Calculated properties

PBEsol + Landauer transport gives Mo impurity at the hcp Ru (11-22)[1-100] symmetric tilt GB (substitutional at Ru site, 1.06 solute atoms/nm²) (remark: the same calculation in r2SCAN missed its lab check on pure metals' clean boundaries; may not be converged) an excess specific resistance relative to the clean boundary of 0.031 fΩ m², an AR of 0.425 fΩ m², an average electron reflection coefficient of 41.5 % and a G/A (Landauer) of 0.9778 ×10¹⁵ S/m².
DFT-r2SCAN predicts that nitrogen substituting for oxygen in amorphous InGaZnO4 generated with a cooling rate of 270 K/ps (O site with bond lengths of 1.87, 1.98 Å (O–Zn) and 2.08, 2.22 Å (O–In) before defect formation, εF at the CBM, μ = ½E(N2) and ½E(O2)) (remark: a learned potential made the glass; not checked against measurements, and a related check on crystals missed; a single hole may be bound too weakly; one site in one model) has a defect formation energy E^f[X^q] for q = 0 of 4.85 eV.
RPBE on rescaled r2SCAN geometries predicts that the bound O–vacancy pair, with the vacancy on the Al site, in cubic AlNi [Pm-3m, No. 221] (remark: not checked against measurements; the lone vacancy reconstructs, with one Ni atom moved from its own site to a site of Al) has a log10 of the vacancy concentration per host atom required to trap 50% of the O at 100 °C of -18.1, a log10 of the vacancy concentration per host atom required to trap 50% of the O at 400 °C of -9.7 and a log10 of the vacancy concentration per host atom required to trap 50% of the O at 800 °C of -5.8.
RPBE//rev-vdW-DF2 gives adsorbed PF3 on Si-terminated IrSi(011), with lattice axes ordered b < a < c (A = 1.57 nm²) (remark: not checked against measurements) an integral adsorption energy per adsorbate at 0.6 nm⁻² (negative if bound) of -0.70 eV, an integral adsorption energy per adsorbate at 1.3 nm⁻² (negative if bound) of -0.71 eV, an integral adsorption energy per adsorbate at 1.9 nm⁻² (negative if bound) of -0.70 eV, an integral adsorption energy per adsorbate at 2.5 nm⁻² (negative if bound) of -0.70 eV, an integral adsorption energy per adsorbate at 3.2 nm⁻² (negative if bound) of -0.60 eV and an integral adsorption energy per adsorbate at 3.8 nm⁻² (negative if bound) of -0.52 eV.